## D03 Fe₃Ga in Fm-3m, #225, mercury-for-gallium substitution, 25% Hg
AM05 results
net spin moment of the cell: 24.86 μB
largest spin moment on one atom: 2.460 μB

## trigonal Ge₂As₂Te₅ in P-3m1, #164, vanadium-for-germanium substitution, 1 in 8
LDA results
net spin moment of the cell: 2.974 μB
largest spin moment on one atom: 2.547 μB

## MnAuO3 in P21/m, neutral H interstitial, 30-atom cell
GGA-PBEsol results
remark: not the ground state; doubtful: it relaxed to a cell whose proportions differ from the given one's by over 8%
net spin moment of the cell: 23 μB
largest spin moment on one atom: 3.139 μB

## MgV2ZrO6 in R3, Ti substituting for V (site 1 of 2), 1 in 8
GGA-PBEsol results
net spin moment of the cell: 15 μB
largest spin moment on one atom: 1.647 μB

## Y₂CI₂, hafnium-for-yttrium substitution in a sheet, 1 in 14
vdW-DF2 results
remark: doubtful
net spin moment of the cell: 0.308 μB
largest spin moment on one atom: 0.017 μB

## rhombohedral Li₂PbF₆ in R3, #146, nickel-for-lithium substitution (site 1 of 2), 1 in 8
MS1 results
remark: doubtful: the moment doesn't fit the electron count, so bands are partly filled on this k-mesh
net spin moment of the cell: 1.553 μB
largest spin moment on one atom: 1.745 μB

## ferroelectric LiNbO3 in R3c, neutral Nb vacancy, 40-atom cell
vdW-DF results
net spin moment of the cell: 5 μB
largest spin moment on one atom: 1.077 μB

## As2O3 in C2, Sn substituting for As, 1 in 12
r²SCAN+rVV10 results
net spin moment of the cell: 1 μB
largest spin moment on one atom: 0.124 μB

## rhombohedral Ca₃UO₆ in R-3, #148, copper-for-calcium substitution, 1 in 12
r²SCAN results
net spin moment of the cell: 1 μB
largest spin moment on one atom: 0.633 μB

## tetragonal Ba₈Bi₅Te in I-4, #82, manganese-for-bismuth substitution (site 2 of 2), 1 in 10
HSE12 results
net spin moment of the cell: 6 μB
largest spin moment on one atom: 5.306 μB

## tetragonal CdAs₂ in I4₁22, #98, rhenium-for-cadmium substitution, 1 in 8
optPBE-vdW results
remark: doubtful: the moment doesn't fit the electron count, so bands are partly filled on this k-mesh
net spin moment of the cell: 0.851 μB
largest spin moment on one atom: 0.491 μB

## ZnSe, nickel-for-zinc substitution, 25% Ni
AK13 results
net spin moment of the cell: 2 μB
largest spin moment on one atom: 1.308 μB

## CdI2-type SiS₂, rhenium-for-silicon substitution, 1 in 24
rVV10 results
net spin moment of the cell: 3 μB
largest spin moment on one atom: 1.642 μB

## thoreaulite (Ta₂SnO₆), iron-for-tin substitution, 1 in 4
r²SCAN+rVV10 results
net spin moment of the cell: 4 μB
largest spin moment on one atom: 3.428 μB

## monoclinic ordered In₀.₅Ga₀.₅S₀.₇₅Te₀.₂₅ in Pm, #6, lead-for-indium substitution (6-fold site), 1 in 8
r²SCAN results
net spin moment of the cell: 1 μB
largest spin moment on one atom: 0.156 μB

## C40 CrSi₂ in P6₂22, #180, bromine-for-silicon substitution, 1 in 18
r²SCAN results
remark: doubtful: the moment doesn't fit the electron count, so bands are partly filled on this k-mesh
net spin moment of the cell: 1.148 μB
largest spin moment on one atom: 0.731 μB